{"compound": "MoPtSe3Te", "space_group": "Cm, monoclinic", "system": "at 1.5 GPa", "method": "vdW-DF-C09", "calculated bandgap energy [eV]": 0.00}
{"compound": "Ti2O", "space_group": "P42/mnm", "system": "on the lattice of Zr2O", "method": "r2SCAN+SOC", "calculated bandgap energy [eV]": 0.00}